DFT results

Crystal & Space group & Case & Theory & Remark & Result & observed \\
\hline
orthorhombic NaBBr4 & #63 & - & r²SCAN & - & hole mass (harmonic mean over directions) 2.336 m_e & - \\
rhombohedral Rb5AgAs2 & #166 & - & GGA-PBEsol & - & hole mass (harmonic mean over directions) 1.081 m_e; shear modulus (Hill average) 6.76 GPa; Young's modulus (Hill average) 17.91 GPa; elastic constant C11 30.24 GPa; elastic constant C12 15.21 GPa & - \\
hexagonal diamond Si & #194 & +1.5% shear strain between [0001] and [1-100] & GGA-PBEsol & doubtful: the gap is so narrow that the bands may be inverted & hole mass (harmonic mean over directions) 0.261 m_e & unstrained Si (phase not stated): hole mass = 0.16 m_e (lowest hole mass) \\
orthorhombic InGaS3 & #36 & +0.5% uniaxial strain along [001] & r2SCAN+D3(BJ) & - & hole mass (harmonic mean over directions) 0.804 m_e; energy relative to the unstrained cell 0.193 meV/atom; uniaxial stress, positive in tension 0.610 GPa & - \\
rhombohedral NaLiPb2Cl6 & #146 & on the lattice of NaLiSn2Cl6 & LDA & - & hole mass (harmonic mean over directions) 2.222 m_e & - \\
palmierite-type Sr3V2O8 & - & - & mBJ & doubtful & hole mass (harmonic mean over directions) 2.683 m_e & - \\
orthorhombic BaGa2Se4 & #66 & - & LDA & - & hole mass (harmonic mean over directions) 0.624 m_e & - \\
monoclinic ScSb3S2Se2Te2 & #8 & - & rev-vdW-DF2 & - & hole mass (harmonic mean over directions) 0.263 m_e & - \\
triclinic C20H17ClN2O4 & #1 & at 4.5 GPa & MVS & doubtful & hole mass (harmonic mean over directions) 2.291 m_e & - \\
tetragonal MnNb2O6 & #136 & - & GGA-PBEsol & doubtful & hole mass (harmonic mean over directions) 1.075 m_e & - \\
ZrTiSnS6 & P3m1 & - & r2SCAN+rVV10 & - & hole mass (harmonic mean over directions) 0.913 m_e & - \\
monoclinic Y2CuAgSe4 & #6 & -1.2% biaxial strain in the (001) plane & GGA-PBEsol & - & hole mass (harmonic mean over directions) 0.327 m_e; energy relative to the unstrained cell 2.449 meV/atom; mean in-plane stress, positive in tension -1.336 GPa & - \\
Au2Al2S3Te & C2 & - & SCAN & - & hole mass (harmonic mean over directions) 0.564 m_e & - \\
monoclinic ordered In0.5Al0.5Se & #15 & - & MGGAC & doubtful: the gap is so narrow that the bands may be inverted & hole mass (harmonic mean over directions) 0.374 m_e & - \\
C6H6In2F2O4 & P-1 & at 1 GPa & r2SCAN+D3(BJ) & doubtful & hole mass (harmonic mean over directions) 1.454 m_e & - \\
YCuSe2 & C2/m & - & SCAN & - & hole mass (harmonic mean over directions) 0.482 m_e & - \\